First-principles data

formula	symmetry	system	functional	remark	top zone-centre optical mode [cm^-1]
NbMoN2	#187	-	PET-OMat-S (machine-learned potential)	without LO-TO splitting	540
In2TeSe	-	isolated sheet	DFT (PBE)	without LO-TO splitting	203
TaAsBr	-	isolated sheet	MACE-MPA-0 (machine-learned potential)	without LO-TO splitting	181
GaAl2NSb2	#44	-	PET-OMAD-S (machine-learned potential)	without LO-TO splitting	707